[r2SCAN+rVV10 with HSE06 band edges] cubic FeCo (110)/cubic C (110) contact (remark: this method failed a lab check: a barrier's change between two metals on one substrate): electron barrier = 4.03 eV, hole barrier = 1.27 eV
[r2SCAN+rVV10] Sr-terminated orthorhombic perovskite-type SrHfO₃ (010)–Pd (111) interface: spacing = 2.35 Å